Q: What does B2GP-PLYP-D3(BJ)//ωB97X-D3(BJ) give for the gas-phase dissociative electron attachment e⁻ + SbCl2(NMe2) → SbCl(NMe2)⁻ + Cl (remark: not checked against measurements)?
A: The 0 K thermochemical threshold energy is 1.97 eV.

Task: estimate the PBE0-D3(BJ)//ωB97X-D3(BJ) result for the gas-phase dissociative ionization e⁻ + InCl(NMe2) → In(NMe2)⁺ + Cl + 2 e⁻ (remark: not checked against measurements).
Answer: 0 K thermochemical threshold energy 9.28 eV

Q: What does B2GP-PLYP-D3(BJ)//ωB97X-D3(BJ) give for the gas-phase dissociative ionization e⁻ + InCl2(NHtBu) → InCl(NHtBu) + Cl⁺ + 2 e⁻ (remark: not checked against measurements)?
A: The 0 K thermochemical threshold energy is 16.68 eV.

Task: estimate the PBE0-D3(BJ)//ωB97X-D3(BJ) result for the gas-phase EI fragmentation pathway GaI2 + e⁻ → GaI + I⁺ + 2e⁻ (remark: not checked against measurements).
Answer: 0 K thermochemical threshold energy 11.56 eV